Within r2SCAN+rVV10, a top La atom (originally bonded to 9 F) carrying 1 py (py = pyridine) on (0001) LaF3 (simulation cell with a 1.33 nm² cross-section parallel to the surface) is found to have a Bader partial charge on the lanthanum atom of 2.38 e, an overall QTAIM (Bader) charge of the ligands of 0.07 e, a distance the La atom is displaced outwards of 0.09 angstrom, a shortest bond length between the La atom and the surface of 2.41 angstrom and a CN of La to the surface (remaining bonds, excluding ligands) of 9.